Calculated properties

Within B3LYP-D4/C-PCM with no outer waters, [VCl2(H2O)4]+ (solvent: water) (octahedral, spin multiplicity 3) is found to have a minimum bond length r_min(V–Cl) of 2.338 angstrom, a largest vanadium–chlorine bond distance of 2.343 angstrom, a shortest V–OH2 bond length of 2.048 angstrom and a longest V–O(H2O) bond of 2.067 angstrom.